Simulation summary

| Formula | Symmetry | Functional | Result |
|---|---|---|---|
| Y<sub>2</sub>AuGa<sub>3</sub> | Fmmm | r2SCAN | volume per atom 20.8 Å3/atom |
| Ta<sub>3</sub>Rh<sub>7</sub> | C2/m | r2SCAN | (ρλ)_max (worst transport axis) 24.0 ×10⁻¹⁶ Ω m² |